{"formula": "ordered Sn0.25Si0.25Ge0.5", "sg": "Imm2", "case": "(110) surface plane, 11.8 Å thick hydrogen-passivated film", "xc": "LDA", "electron affinity [eV]": 3.75}
{"formula": "scandium niobium oxide (ScNbO4)", "sg": "C2/m", "case": "(110) surface plane, film thickness 11.1 Å", "xc": "r2SCAN+D3(BJ)", "electron affinity [eV]": 3.38}
{"formula": "Li2BeSiTe4", "sg": "I-4", "case": "B_{Be} defect, 1 out of 4", "xc": "r2SCAN", "lattice constant a [Å]": 6.307, "lattice constant c [Å]": 10.97, "mean distance from the doped site to its 4 nearest neighbours [Å]": 2.297, "change in volume per atom [%]": -0.977}
{"formula": "MgIrRhAl intermetallic", "sg": "F-43m", "case": "neutral Al_{Rh} defect, relative to the pure elements, supercell of 32 atoms", "xc": "r2SCAN", "remark": "doubtful", "formation energy [eV]": 0.86}
{"formula": "CoCuAl2 intermetallic", "sg": "Cmme", "xc": "PBEsol+DMFT", "largest lasting moment of a d shell in the paramagnet [μB]": 0.066, "largest instantaneous moment of a d shell [μB]": 1.326, "mass enhancement of the quasiparticles": 1.217}
{"formula": "barium arsenide (Ba3As)", "sg": "R-3m", "case": "(11-20) surface plane, film thickness 6.9 Å", "xc": "r2SCAN", "work function [eV]": 2.37}
{"formula": "Mg6Ir2Rh intermetallic", "case": "film, in (0001) orientation,, approximately 8 Å thick, indexed in the ordered unit cell, with In on the outermost Mg sites", "xc": "HISS", "computed band gap [eV]": 0.00}
{"formula": "FrPbBi intermetallic", "sg": "Imm2", "xc": "PBEsol", "remark": "doubtful: the gap is so narrow that the bands may be crossed or inverted", "computed smallest direct gap [eV]": 0.152}
{"formula": "ZrNbSi2As2", "sg": "P4mm", "xc": "HSE06", "density of states within about 0.4 eV of the Fermi level [states/eV per atom]": 0.219}
{"formula": "Sr2Zn4InAl3", "sg": "C222", "case": "Ga substituting for Zn (site 2 of 3), 1 in 12", "xc": "vdW-DF-cx", "remark": "doubtful: it includes the strain energy of another functional's geometry", "substitution energy [eV]": -0.40}
{"formula": "Au2In intermetallic", "sg": "Cmc21", "xc": "vdW-DF-cx", "computed band gap [eV]": 0.00}
{"formula": "Fe3Si", "sg": "Fm-3m", "experiment": "saturation moment per atom 1.21 μB (D0_3 (AlFe3 type), 6.5 K)", "xc": "TM", "net magnetic moment [μB/atom]": 1.21}
{"formula": "Ta3Nb8 intermetallic", "sg": "C2/m", "case": "Hf_{Ta} defect (site 1 of 2), with 16.7% hafnium", "xc": "PBEsol", "density of states within about 0.4 eV of the Fermi level [states/eV per atom]": 1.393}
{"formula": "ordered SnAs0.8P0.2", "sg": "I4/mmm", "case": "(110) surface plane, film thickness 11.3 Å", "xc": "PBEsol", "remark": "doubtful", "work function [eV]": 4.53}
{"formula": "ordered Mg0.5Cd0.5S", "sg": "Pmc21", "case": "(110) surface plane, film thickness 14.1 Å", "xc": "r2SCAN+rVV10", "ionization energy [eV]": 6.46}
{"formula": "HfTa3C2As2", "sg": "P3m1", "xc": "HSE06", "density of states within about 0.2 eV of the Fermi level [states/eV per atom]": 0.209}
{"formula": "hafnium chromium nitride (HfCrN)", "sg": "P4/nmm", "case": "(100) surface plane, film thickness 6.2 Å", "xc": "PBEsol", "surface energy [J/m2]": 3.22}
{"formula": "KRbSnI6", "sg": "Pc", "xc": "MACE-MPA-0 (machine-learned potential)", "transverse speed of sound in a polycrystal [km/s]": 0.724, "elastic Debye temperature [K]": 68.11}
{"formula": "Mg4GaSn5 intermetallic", "sg": "P4/mmm", "case": "(110) surface plane, film thickness 7.1 Å", "xc": "r2SCAN+D3(BJ)-ATM", "surface energy [J/m2]": 0.60}
{"formula": "CoO8Cl2", "sg": "R-3", "xc": "rVV10", "lowest optical phonon at the zone centre (negative if imaginary) [cm⁻¹]": 103.7}
{"formula": "Sc2Ir3Ga intermetallic", "sg": "P-3m1", "case": "(10-10) surface plane, film thickness 7.6 Å", "xc": "r2SCAN", "density of states within about 0.2 eV of the Fermi level [states/eV per atom]": 0.553}
{"formula": "mercury lead oxide (HgPbO3)", "sg": "R-3", "xc": "PBEsol", "formation energy [eV/atom]": -0.68}
{"formula": "BaLa2O4", "sg": "Fd-3m", "case": "Rb substituting for Ba, 1 in 4", "xc": "optB86b-vdW", "remark": "doubtful: the moment doesn't fit the electron count, so bands are partly filled on this k-mesh", "net spin moment of the cell [μB]": 0.649, "largest spin moment on one atom [μB]": 0.064}
{"formula": "In3Ga2As4Sb", "sg": "R3m", "case": "Ge_{Ga} defect (site 2 of 2), 1 out of 8", "xc": "r2SCAN", "substitution energy [eV]": 1.29}
{"formula": "Si11Ge", "sg": "C2", "xc": "DD-RSH-CAM", "computed band gap [eV]": 1.29}
{"formula": "ScNiSn", "sg": "P-62m", "case": "(10-10) surface, 6.2 Å film", "xc": "r2SCAN+rVV10", "surface energy [J/m2]": 1.79}
{"formula": "CaAg2GeF8", "sg": "Cmmm", "case": "(010) surface plane, film thickness 11.4 Å", "xc": "r2SCAN+SOC", "computed smallest direct gap [eV]": 2.423}
{"formula": "V3Ag2SbS6", "sg": "P-62m", "case": "neutral Sb_{Ag} defect, 36-atom host supercell", "xc": "PBEsol+DMFT", "largest lasting moment of a d shell in the paramagnet [μB]": 0.218, "largest instantaneous moment of a d shell [μB]": 1.817}
{"formula": "Ca5Ag4Zn intermetallic", "sg": "P4/mmm", "case": "(101) surface plane, film thickness 7.2 Å", "xc": "HSEsol", "remark": "doubtful: it includes the strain energy of another functional's geometry", "surface energy [J/m2]": 0.77}
{"formula": "GaAlB2P4", "sg": "Pm", "case": "neutral Al_{Ga} defect, 64-atom host supercell", "xc": "r2SCAN0", "computed widest gap near the Fermi level [eV]": 2.020, "computed gap between filled and empty levels [eV]": 2.020}
{"formula": "Pb6S3Se2Te", "sg": "P-3m1", "case": "neutral V_{Se} defect, relative to the pure elements, supercell of 36 atoms", "xc": "r2SCAN", "formation energy [eV]": 2.46}
{"formula": "HfZrAsP", "sg": "P-3m1", "case": "(11-20) surface plane, film thickness 9.2 Å", "xc": "r2SCAN+SOC", "remark": "doubtful: it includes the strain energy of another functional's geometry", "surface energy [J/m2]": 1.76}